DFT results

According to r2SCAN+rVV10, Ba2Cd2O2SeS (P3m1) has a mean Bader charge (Ba) of 1.51 e, a mean Bader charge (Cd) of 0.90 e, a mean Bader charge (O) of -1.36 e, a mean Bader charge (Se) of -1.01 e and a mean Bader charge (S) of -1.10 e.

At the r2SCAN+U shifted to the HSE06 gap level, Li4Y3VO8 (C2) shows a refractive index at 589 nm (at 21° from c) of 1.87, a refractive index at 589 nm (along b) of 1.87 and a refractive index at 589 nm (at 19° from a) of 1.89.

According to r2SCAN+U, RbCu2SnF8 (P-1) has a spin polarisation of current of -100 %.

According to r2SCAN meta-GGA, HfMnAu4 (C2/m) has a mean Bader charge (Hf) of 1.93 e, a mean Bader charge (Mn) of 1.04 e and a mean Bader charge (Au) of -0.74 e.

According to HSE06 hybrid DFT, Ba3MgMo2O9 (C2) has a computed least direct gap of 1.24 eV.

According to r2SCAN+U, TlCuAsO4 (C2/c) has a computed least direct gap of 2.08 eV and a computed band gap with spin-orbit coupling of 2.02 eV.

According to r2SCAN+rVV10 shifted to the HSE06 gap, C18H12N2O4Zn (P-1) has a refractive index at 589 nm (at 15° from a) of 1.64, a refractive index at 589 nm (at 51° from c) of 1.79 and a refractive index at 589 nm (at 47° from b) of 1.89.

At the r2SCAN meta-GGA level, ZrTi2Zn (P4/mmm) shows a colour CIELAB (L*) of 80, a colour CIELAB (a*) of 1, a colour CIELAB (b*) of 2 and a colour CIELAB (C*) of 3.